Q: What does LAK on r²SCAN geometries give for cubic BN (F-43m) containing 1.3×10²¹ cm⁻³ substitutional C on B sites (1.56% site fraction) (periodic array of neutral dopants, at the undoped r2SCAN lattice, site symmetry 3m, no spin-orbit coupling) (remark: not checked against measurements)?
A: The magnetic moment per dopant is 1 μB, the magnetic moment on C is 0.46 μB and the magnetic moment on C's neighbors is 0.13 μB.

Task: estimate the TASK on r²SCAN geometries result for N-substituted 4H-SiC (P63mc, dopant concentration 3.8×10²⁰ cm⁻³, 0.781% of Si positions) (periodic array of neutral dopants, site beside 4 C (quasi-cubic), at the undoped r2SCAN lattice, site symmetry m, no spin-orbit coupling) (remark: not checked against measurements; another form is close in energy, and other methods may prefer it).
Answer: magnetic moment per dopant 1 μB, magnetic moment on N 0.26 μB and magnetic moment on N's neighbors 0.27 μB